Calculated properties

Li7MnTa8O24 [C2/m] | r²SCAN | magnetic moment 0.00 μB/atom
Mg2SnGeN4 [Pmn21] | HSE | magnetic moment 0.00 μB/atom
HgIn2Te2 [P21/m] | r2SCAN+rVV10 | magnetic moment 0.00 μB/atom
LaAc4Pt4 [C2/m] | r²SCAN | magnetic moment 0.00 μB/atom
PtPb2 [I4/mcm] | r2SCAN+rVV10 | magnetic moment 0.00 μB/atom
Sr2DyRuO6 [C2/m] | r2SCAN+rVV10 (remark: 4f moments left out) | magnetic moment 0.00 μB/atom
NaAg3HfS4 [P-43m] | HSE | magnetic moment 0.00 μB/atom
ZnInSbTe [R3m] | r2SCAN+rVV10 | magnetic moment 0.00 μB/atom